Y<sub>2</sub>Au<sub>4</sub>ZnGa<sub>3</sub> in No. 115; r²SCAN; yttrium 4d occupation number per atom: 2.0; E<sub>F</sub>-referenced center of mass of the occupied Y 4d partial DOS: -2.35 eV; gold 5d occupation number per atom: 9.6; E<sub>F</sub>-referenced center of mass of the occupied Au 5d partial DOS: -5.27 eV; zinc 3d occupation number per atom: 10; E<sub>F</sub>-referenced center of mass of the occupied Zn 3d partial DOS: -7.47 eV